We ran rVV10 on Hf2 Se3 Te3 Ti1 (P3m1) (uniaxial strain ∥ [11-20]: +4.5%, transverse dimensions constant) and found that its density of electronic states g(E) within roughly 0.2 eV on either side of the Fermi level is 0.278 states/eV per atom, its strain energy Es is 14.21 meV/atom and its σ (uniaxial, tension positive) is 3.560 GPa.